DFT results

- bond scission in MoBr3* yielding MoBr2* + Br* on hexagonal MoSi2(10-11) terminated by Si atoms: rev-vdW-DF2 r(Mo···Br) of the scissile bond in the transition structure 3.52 Å, absolute value of the transition-state imaginary frequency, frozen slab 37 cm-1, net atomic Bader charges summed over the adsorbate in the transition state -1.11 e, zero-point energy contribution to the forward activation barrier -0.01 eV